## ZnIrY (P31m, No. 157)
GGA-PBEsol results
DOS near EF (about ±0.4 eV): 0.475 states/eV per atom

## ZnPd2Mg (I4/mmm, No. 139), neutral Pd on the Zn site, 32-atom supercell
r²SCAN results
avg. 1NN radial relaxation around the defect (+ outward, − inward): 0.015 Å
largest host-atom relaxation distance: 0.115 Å